First-principles data

## Sr3Rh2Cu [R-3c], neutral Rh interstitial, 24-atom cell
GAM results
D(E) averaged from about 0.4 eV below to about 0.4 eV above EF: 0.827 states/eV per atom

## MnCo2Al [Fm-3m]
WC results
D(E) averaged from about 0.4 eV below to about 0.4 eV above EF: 0.693 states/eV per atom
spin polarization near EF: 70.74 %
maximum atom-resolved spin moment: 2.542 μ_B

## NbRh [P4/mmm, #123], Pb_Nb defect, 1 of 16 replaced
r²SCAN results
D(E) averaged from about 0.4 eV below to about 0.4 eV above EF: 0.779 states/eV per atom

## awaruite (Ni3Fe), Pt_Fe defect, 1 of 8 replaced
PBEsol results
D(E) averaged from about 0.4 eV below to about 0.4 eV above EF: 0.935 states/eV per atom
spin polarization near EF: -56.01 %
net spin magnetic moment per cell: 35.1 μ_B
maximum atom-resolved spin moment: 2.920 μ_B

## ScRhGa5 [P4/mmm], Au substituting for Rh, 1 in 4
HSE03 results
D(E) averaged from about 0.4 eV below to about 0.4 eV above EF: 0.272 states/eV per atom

## AgBi2F8 [C2/m, #12]
PBEsol results
remark: doubtful: the average over energy may be far from the value at the Fermi level itself, and can even change the other way
D(E) averaged from about 0.4 eV below to about 0.4 eV above EF: 0.323 states/eV per atom

## PtNiCu2 [P4/mmm], neutral Ni vacancy, 32-atom cell
optPBE-vdW results
D(E) averaged from about 0.4 eV below to about 0.4 eV above EF: 1.240 states/eV per atom
net spin magnetic moment per cell: 0.000 μ_B
maximum atom-resolved spin moment: 0.000 μ_B

## URu2Si2 [C2/m], Zr substituting for U, 1 in 6
HISS results
D(E) averaged from about 0.4 eV below to about 0.4 eV above EF: 0.293 states/eV per atom
spin polarization near EF: 0.85 %
net spin magnetic moment per cell: 2.072 μ_B
maximum atom-resolved spin moment: 1.961 μ_B

## MoCrC2 [P63/mmc, #194], Co_Cr defect, Co doping level: 25%
PBEsol results
D(E) averaged from about 0.4 eV below to about 0.4 eV above EF: 0.570 states/eV per atom

## Hf4BiAsP2 [P-6m2, #187], Ta_Hf defect (3-fold site), 1 of 16 replaced
LDA results
D(E) averaged from about 0.4 eV below to about 0.4 eV above EF: 0.268 states/eV per atom

## NbTi2SnS8 [C2, #5], In_Ti defect (site 1 of 2), 1 of 8 replaced
r²SCAN results
D(E) averaged from about 0.4 eV below to about 0.4 eV above EF: 0.259 states/eV per atom

## Pt6CuSb [Fm-3m]
GAM results
D(E) averaged from about 0.4 eV below to about 0.4 eV above EF: 0.750 states/eV per atom